Computed values

At the r2SCAN meta-GGA level, In2GaAs2Sb (Cm, No. 8) ((100) biaxial strain, ε = +0.8%) shows a largest As–ligand distance in the first coordination shell of 2.665 Å and an out-of-plane strain ε⊥ for the (100) orientation of -0.475 %. According to DFT-LDA, In2Al2NAs3 (Pm, No. 6) (uniaxial [100] strain of -2.4%) has a largest As–ligand distance in the first coordination shell of 2.647 Å and a ⟨ε⊥⟩ of 0.857 %. According to DFT (PBEsol), Cs4GaVAs4 (I222) (-3.6% biaxial strain in the (010) plane) has a largest As–ligand distance in the first coordination shell of 2.475 Å and an out-of-plane strain ε⊥ for the (010) orientation of 4.461 %. According to DFT (PBE), Sb2AsPO10 (C2) (-0.75% uniaxial strain along [001]) has a largest As–ligand distance in the first coordination shell of 1.719 Å and a ⟨ε⊥⟩ of 0.056 %. At the DFT (PBE) level, OsRuAs4 (P2/m, No. 10) (uniaxial [001] strain of +0.75%) shows a largest As–ligand distance in the first coordination shell of 2.526 Å and a ⟨ε⊥⟩ of -0.132 %. At the DFT (PBEsol) level, Ga4Al4As7Sb (Pm) (-1% uniaxial strain along [001]) shows a largest As–ligand distance in the first coordination shell of 2.482 Å and a ⟨ε⊥⟩ of 0.216 %. According to DFT (PBEsol), Ga3AlAs4 (Pmm2, No. 25) (uniaxial [100] strain of +1%) has a largest As–ligand distance in the first coordination shell of 2.462 Å and a ⟨ε⊥⟩ of -0.243 %. At the DFT (PBEsol) level, Mg2CdAsP (Pmm2) (-3.6% uniaxial strain along [010]) shows a largest As–ligand distance in the first coordination shell of 2.751 Å and a ⟨ε⊥⟩ of 0.932 %.